First-principles data

Calculations on cyclo[C(CH2CH3)CCHCHCH] adsorbed on Ru(10-15) with RPBE//rev-vdW-DF2 (remark: the same calculation in rev-vdW-DF2 missed its lab check) yield a ΔE_form (ref. CH4(g) and H2(g)) of 7.63 eV. With optB88-vdW//rev-vdW-DF2, we obtain for Mo(CH3)F5 adsorbed on the Mo (321) facet (remark: the same calculation in rev-vdW-DF2 missed its lab check; some starts fell apart, so it may be short-lived) a formation energy relative to Mo(s), CH4(g), HF(g) and H2(g) of -4.57 eV.